Calculated properties

Ca₃SiO₄Br₂ (P1̄) by DFT (r2SCAN) → average QTAIM charge of Ca 1.61 e, average QTAIM charge of Si 3.29 e, average QTAIM charge of O -1.63 e, average QTAIM charge of Br -0.81 e
Ca₃GaAlSn₂ (Imm2) by DFT (r2SCAN) → average QTAIM charge of Ca 1.38 e, average QTAIM charge of Ga -1.25 e, average QTAIM charge of Al 0.70 e, average QTAIM charge of Sn -1.79 e